According to r2SCAN meta-GGA, the H_{i} defect in Zr3Ir3SiP2 (space group Pnma) has a binding energy Eb of one inserted H atom of -0.09 eV.
At the r2SCAN+rVV10 level, Rh4GaGeAs2 (010) (space group P1) shows a specific surface energy of 1.1 J m-2.
At the r2SCAN+rVV10 level, zinc-blende BePo (space group F-43m) shows a volume of 25 Å3/atom.
At the the study of doping limits (r2SCAN, against HSE06's band edges) level, KNaTa2O6 (space group R3m) shows a p-type dopability limit above the valence band edge of 1.05 eV and an EC − EF at the n-type doping limit of -0.75 eV.
According to r2SCAN+rVV10, BaInSe (space group P4/nmm) has a computed Eg of 0.0 eV.
At the BEEF-vdW against the same mixture relaxed again level, Sr23CePoTe7O48 (space group P-1) (compare: mixture) shows a formation energy from competing phases (BEEF-vdW) of 13 meV/atom.
According to optB86b-vdW, RhBi2 (space group P-1) has a formation energy of -0.2 eV/atom.
According to HSE06 hybrid DFT, KUO3 (space group Pm-3m) has a computed minimum direct band gap of 3.77 eV.
At the r2SCAN meta-GGA level, ReRh (space group Pmma) shows a ρ(300 K) of 9 micro-ohm cm.
At the r2SCAN+D4 level, SbAsOSeS (space group P21) shows a mass per unit volume of 4.41 g/cm3.
According to r2SCAN+U, Sr8MgFe4WO20 (space group P4/n) has a first-stage gravimetric O2 release capacity of 0.4 %.
At the r2SCAN+rVV10 level, In3AsSe3 (space group Pm) shows a formation energy of -0.6 eV/atom.